DFT results

MgZnSe2 in R3m, (11-20) surface, 8.3 Å film by PBE => mean distance to the nearest neighbour 2.464 Å, distance between the film's outermost nuclei 6.744 Å, shortest distance between two atoms 2.405 Å